Computed values

r2SCAN+rVV10 run on orthorhombic RbZnAlAs2 (rubidium zinc aluminum arsenide) in Cmme, No. 67 finished: energy above hull (E_hull) = 46 meV atom⁻¹, atomization energy per atom = 3.01 eV/atom, volumetric mass density = 4.10 g/cm³
r²SCAN run on monoclinic intermetallic Ba2Pd2Sn in C2/c, No. 15 finished: Fermi-level density of states g(E_F) in the presence of SOC = 0.65 per eV per atom
r2SCAN+SOC run on rhombohedral YSc2AlS6 (yttrium scandium aluminum sulfide) in R3, No. 146 finished: VB split-off energy = 0.092 eV, spin-splitting energy ΔE (VB) = 0.00 meV, valence-band spin-splitting constant = 0.11 eV Å, spin splitting Δ_CB = 0.00 meV
r²SCAN run on švenekite (CaH4As2O8) finished: bulk-to-shear modulus ratio = 1.80, v_l = 4.89 km/s, transverse elastic wave velocity v_t = 2.77 km/s, average speed of sound = 3.08 km/s, θ_Debye = 413 K, κ_L,min = 1.2 W m-1 K-1
r²SCAN run on rhombohedral Na4Pa3UN8 (sodium protactinium uranium nitride) in R-3m, No. 166 finished: magnitude of the U spin magnetic moment with spin-orbit coupling = 0.83 μB
r²SCAN run on La3Co2B2N3 in I4/mmm finished: per-atom electron population of the occupied B(2p) states = 2.2, occupied B 2p band center relative to the Fermi level = -3.84 eV, per-atom electron population of the occupied N(2p) states = 3.9, occupied N 2p band center relative to the Fermi level = -2.91 eV
r²SCAN run on orthorhombic Bi2CdGeO6 in Pbcn, No. 60 finished: per-atom electron population of the occupied Bi(6s) states = 1.7, VBM-referenced center of mass of the occupied Bi 6s partial DOS = -8.20 eV, per-atom electron population of the occupied Bi(6p) states = 1.4, VBM-referenced center of mass of the occupied Bi 6p partial DOS = -3.45 eV, per-atom electron population of the occupied Cd(4d) states = 9.9, VBM-referenced center of mass of the occupied Cd 4d partial DOS = -6.47 eV
r2SCAN+rVV10 run on BaMo6Te6 in P-6 finished: calculated band gap including spin-orbit coupling = 0.00 eV
r²SCAN run on LiOsO3 in R-3c finished: n-type DOS effective mass = 1.8 m₀, N_C (300 K) = 5.9e+19 cm^-3, energy of the next same-spin conduction band above the lowest conduction band = 0.48 eV, effective mass of holes = 1.0 m₀, m_dh* = 4.1 m₀, valence-band effective DOS at 300 K = 2.1e+20 cm^-3
r2SCAN+U run on orthorhombic BaHo2CoO5 (barium holmium cobalt oxide) in Pnma, No. 62 finished: n-type DOS effective mass = 4.9 m₀, N_C (300 K) = 2.7e+20 cm^-3, energy of the next same-spin conduction band above the lowest conduction band = 0.00 eV, effective mass of holes = 40 m₀, m_dh* = 20 m₀, valence-band effective DOS at 300 K = 2.2e+21 cm^-3
r²SCAN run on MgTa2Ni9 in P4/mmm finished: Ta 5d PDOS at E_F (states/eV/Ta atom) = 0.13, Ni 3d PDOS at E_F (states/eV/Ni atom) = 0.069
r2SCAN+rVV10 run on triclinic C14H18Cl2N6O6Pd in P-1, No. 2 finished: effective mass of holes at 10° to the b-axis = 11 m₀, m_h* (14° from a*) = 29 m₀
r2SCAN+rVV10 run on monoclinic Ag2CdSnS4 (silver cadmium tin sulfide) in Pc, No. 7 finished: zz component of the Cd electric-field-gradient tensor in its principal axis system = 1.97 ×10²¹ V/m², cadmium electric field gradient (EFG) asymmetry parameter = 0.98, zz component of the Sn electric-field-gradient tensor in its principal axis system = -0.74 ×10²¹ V/m², tin electric field gradient (EFG) asymmetry parameter = 0.63
r2SCAN+rVV10 run on monoclinic C15H21BrO in P21, No. 4 finished: enthalpy of formation = -0.12 eV/atom
GW (G₀W₀@r2SCAN) run on inverse spinel Mg2SnO4 in Imma, No. 74 finished: calculated smallest direct band-gap energy E_g,dir = 5.49 eV, quasiparticle weight at the valence band maximum = 0.79, quasiparticle weight at the conduction band minimum = 0.85, calculated band gap including spin-orbit coupling = 5.49 eV, calculated min. direct gap (incl. SOC) = 5.49 eV
r²SCAN run on trigonal Rb2Cd2Si2O7 in P-31m, No. 162 finished: zz component of the Rb electric-field-gradient tensor in its principal axis system = -8.82 ×10²¹ V/m², rubidium electric field gradient (EFG) asymmetry parameter = 0.00, Rb quadrupolar coupling constant C_Q (absolute value) = 28.5 MHz, highest pure quadrupole resonance frequency of rubidium = 14.2 MHz, zz component of the Cd electric-field-gradient tensor in its principal axis system = 0.26 ×10²¹ V/m², cadmium electric field gradient (EFG) asymmetry parameter = 0.00